Simulation summary

Zn<sub>2</sub>SeS in P-4m2 was studied in DFT-r2SCAN, where its bulk modulus equals 71 GPa.

KBaPSe<sub>4</sub> in Pnma was studied in r2SCAN+rVV10, where its bulk modulus equals 20 GPa.

Rh3Al4 in R-3m was studied in r2SCAN+D4, where its bulk modulus equals 178 GPa.

Within DFT-r2SCAN, Mg<sub>2</sub>Au in P4/mmm is found to have a bulk modulus of 63 GPa.

Within r2SCAN+rVV10, SrMg<sub>5</sub>Bi<sub>4</sub> in P-3m1 is found to have a bulk modulus of 40 GPa.

Within DFT-r2SCAN, NiAuSb<sub>4</sub> in P2<sub>1</sub>/c is found to have a bulk modulus of 89 GPa.

Rb<sub>3</sub>Li<sub>2</sub>Sn<sub>9</sub> in Immm was studied in DFT-r2SCAN, where its bulk modulus equals 27 GPa.

CoSb2O6 in P42/mnm was studied in DFT-r2SCAN, where its bulk modulus equals 201 GPa.